Calculated properties

According to PBEsol, Cu$_{2}$AlInSeSTe$_{2}$ (P1, triclinic) has a formation energy per atom of -0.38 eV/atom.
At the HSE06 level, CSi3 (P3m1) shows a formation energy per atom of 0.32 eV/atom.
At the HSE06+D3(BJ) level, SnZnSe$_{2}$ (R3m, rhombohedral) shows a theoretical direct band gap of 0.987 eV and a harmonic mean of the directional hole effective masses of 0.311 m_0.
According to PBEsol, Ca$_{3}$Se$_{2}$Te (P-3m1, trigonal) has a C13 of 31.87 GPa, a C33 of 79.44 GPa, a C44 of 38.59 GPa, a ν$_{VRH}$ of 0.232, an isotropic aggregate V$_{P}$ of 4.648 km/s and an isotropic aggregate V$_{S}$ of 2.746 km/s.
At the PBEsol level, Nb$_{3}$Ni$_{2}$ (I4/mmm, tetragonal) shows a formation energy per atom of -0.13 eV/atom.
At the PBEsol level, HgZn$_{4}$Te$_{5}$ (Imm2, orthorhombic) (remark: without LO-TO splitting) shows a highest-frequency Γ mode without LO–TO splitting of 188 cm⁻¹.
According to r²SCAN, SnPb2SiO8 (Cmmm) has a ρ of 8.034 g/cm³, a mean nearest-neighbour distance of 1.922 angstrom, an a-axis lattice constant of 6.685 angstrom, a lattice constant b of 6.729 angstrom, a unit cell dimension c of 6.334 angstrom and a ⟨d$_{NN}$⟩ (Pb site, 6-fold coordination) of 2.154 angstrom.
According to PBEsol, Ir$_{2}$NiGa (P4/mmm, tetragonal) (remark: without LO-TO splitting) has a highest-frequency Γ mode without LO–TO splitting of 254 cm⁻¹.
According to HSE06+D3(BJ), Mo2SeTe3 (Pm) (+3% uniaxial strain along [100]) has a density of electronic states g(E) within roughly 0.2 eV on either side of the Fermi level of 0.240 states/eV per atom, a strain-induced change in total energy of 9.007 meV atom⁻¹ and a σ (uniaxial, tension positive) of 4.278 GPa.
According to BEEF-vdW, Ta$_{3}$Nb$_{5}$Mo$_{4}$ (I4/mmm, tetragonal) has a density of electronic states g(E) within roughly 0.4 eV on either side of the Fermi level of 0.996 states/eV per atom and a ΔH$_{mix}$ relative to Ta$_{2}$Mo (P4/mmm) and Nb$_{2}$Mo (P4/mmm) of 2.386 meV atom⁻¹.
According to HSE06, Cd$_{4}$SSe$_{3}$ (Pmn2$_{1}$, orthorhombic) (under 4.5 GPa) has a volume of 26.1 Å³/atom.
At the PBEsol level, TaPt$_{6}$Si$_{4}$ (P-6m2, hexagonal) (remark: without LO-TO splitting) shows a highest-frequency Γ mode without LO–TO splitting of 468 cm⁻¹.
At the PET-OMAD-S+D3(BJ) (machine-learned potential) level, CdZn$_{3}$S$_{3}$Te (P3m1, trigonal) shows a min. optical phonon freq. at Γ (imag. as negative) of 27.01 cm⁻¹.
At the evGW0@r2SCAN level, CdHgBe2Te4 (P3m1) shows a theoretical direct band gap of 1.528 eV.
At the r2SCAN+D3(BJ) level, IrTeBr (P3m1, trigonal) shows a min. optical phonon freq. at Γ (imag. as negative) of 116.0 cm⁻¹, a directionally averaged lattice thermal conductivity κ$_{L}$ at 300 K of 14.60 W/mK, a κ$_{ph}$(300 K) perpendicular to the c axis of 21.23 W/mK, a c-axis lattice thermal conductivity at 300 K of 1.330 W/mK and a direction-averaged lattice contribution to the thermal conductivity at 300 K with every element isotopically pure of 14.82 W/mK.
At the PBEsol level, Li$_{2}$Ba$_{2}$ZrSe$_{5}$ (C2/m, monoclinic) shows an average electron effective mass of 0.44 m_0.
At the MACE-MPA-0 (machine-learned potential) level, ScY$_{2}$Ga$_{2}$N$_{5}$ (R3m, rhombohedral) shows a volume of 15.1 Å³/atom.
According to TASK, Cs$_{2}$FCl (R-3m, rhombohedral) (remark: doubtful) has a harmonic mean of the directional hole effective masses of 3.685 m_0.
At the PBEsol level, HfTe$_{2}$ (hafnium(IV) telluride) (P-3m1, trigonal) shows a density of electronic states g(E) within roughly 0.4 eV on either side of the Fermi level of 0.317 states/eV per atom, a shear modulus (VRH average) of 21.89 GPa, a Hill-averaged Young's modulus of 51.99 GPa, a C11 of 75.42 GPa, a C12 of 15.19 GPa and a C13 of 10.94 GPa.
At the Stillinger-Weber (force field) level, Hg$_{7}$S$_{2}$Se$_{3}$Te$_{2}$ (R3m, rhombohedral) shows a shear modulus (VRH average) of 17.04 GPa, a Hill-averaged Young's modulus of 45.99 GPa, a C11 of 72.93 GPa, a C12 of 39.01 GPa, a C13 of 37.91 GPa and a C33 of 82.38 GPa.
At the r2SCAN+D4 level, CaZnSSe (P-4m2, tetragonal) shows a direction-averaged optical dielectric constant of 4.740, a static refractive index n(0) averaged over directions of 2.177 and a n$_{e}$ − n$_{o}$ of -0.030.
According to PET-OMat-S (machine-learned potential), Pb4Ge3Sn (R3m) has a formation energy per atom of 0.22 eV/atom.
According to HSE06, ScNi$_{2}$B$_{2}$ (C2/c, monoclinic) (same cell size and shape as YNi$_{2}$B$_{2}$) has a density of electronic states g(E) within roughly 0.2 eV on either side of the Fermi level of 0.360 states/eV per atom.
According to PBEsol, Ru3PdAl4 (Pmmm) has a min. optical phonon freq. at Γ (imag. as negative) of 117.5 cm⁻¹, an EPC constant λ of 0.276 and an electronic MFP λ$_{e}$ (T = 300 K) of 12.53 nm.